First-principles data

Within GGA-PBEsol, Ba₅Bi₃ (space group P6₃/mcm, no. 193) (uniaxially strained by +2% along [11̄00]) is found to have a mean ε_trans of -0.576 %. Within PBE+D3(BJ), GaS (space group P-6m2) (on the lattice of GaSe) is found to have an effective mass of electrons of 0.18 mₑ. Within GGA-PBEsol, MgZnO₂ (space group R3m, no. 160) is found to have an atomic volume of 12 Å3/atom. YNbCoAu (space group Amm2) (-1.5% uniaxial strain along [001]) was studied in r²SCAN, where its longest Y bond length in the first coordination shell equals 2.829 Å and its mean ε_trans equals 0.521 %.